At the r²SCAN level, an O atom (bonded to 1 Ga and 3 Zn; 3.22 Å from the defect) at interstitial H (charge +1; as a hydroxyl; nearest metals Ga at 2.3 Å, Zn at 2.4 Å, Zn at 2.6 Å, In at 2.8 Å and In at 2.8 Å) in amorphous InGaZnO4 (a-InGaZnO4) (remark: such values missed their lab check; a learned potential made the glass; includes a lasting rearrangement of the glass) shows a ¹⁷O NMR quadrupolar coupling parameter C_Q of -3.85 MHz and a quadrupolar asymmetry parameter ηQ of 0.53.
At the HSE06 on r2SCAN geometries level, an O atom (bonded to 3 In at 2.09 to 2.18 Å) in In-Ga-Zn oxide (amorphous, 10:1:1 metal atomic ratio) (sample 2, generated by quenching, no defect introduced) (remark: such values missed their lab check; a learned potential made the glass) shows a ¹⁷O NMR quadrupolar coupling parameter C_Q of 5.44 MHz.
At the r2SCAN with semicore states level, an O atom (bonded to 3 In and 1 Zn at 1.97 to 2.22 Å) in In-Ga-Zn oxide (amorphous, 2:1:1 metal atomic ratio) (sample 1, generated by quenching, no defect introduced) (remark: such values missed their lab check; a learned potential made the glass) shows a ¹⁷O NMR quadrupolar coupling parameter C_Q of -1.96 MHz.
At the r2SCAN with semicore states level, an O atom (bonded to 1 In, 2 Ga and 1 Zn at 1.89 to 2.24 Å) in amorphous In-Ga-Zn oxide (In:Ga:Zn = 2:2:1) (defect-free, quenched sample 7) (remark: such values missed their lab check; a learned potential made the glass) shows a ¹⁷O NMR quadrupolar coupling parameter C_Q of 1.66 MHz.